{"compound": "ceria (CeO2)", "system": "interstitial lithium atom, in the growth that favours it most", "method": "r2SCAN with HSE06 band edges", "remark": "further charges may be stable", "charge-state +1 formation energy (EF at the VB maximum) [eV]": -1.81}
{"compound": "Ba3Sb4", "space_group": "#43", "system": "(100) surface, top layer 2 Sb, then 3 Ba, from the bulk band edges", "method": "r2SCAN+rVV10", "VBM depth below vacuum [eV]": 3.74}